crystal	case	theory	bond order (Wiberg) of the Hf–N linkage to the departing fragment	IAO atomic charge at the Hf centre [e]	q_IAO(leaving N) [e]
the third intermediate in the aqueous cleavage of the Hf-N bond of Hf(OH)3-NHHf(OH)3 (a cluster model of the oxidised surface of a nitride of Hf) by H2O2 (keeping its O-O bond)	3 further explicit waters, etchant at 1 mol/L, a path on which the metal first binds the new group; at this point: with the bond whole and a new group other than water on the metal	ωB97M-V/SMD//B3LYP-D4	0.46	1.67	-0.99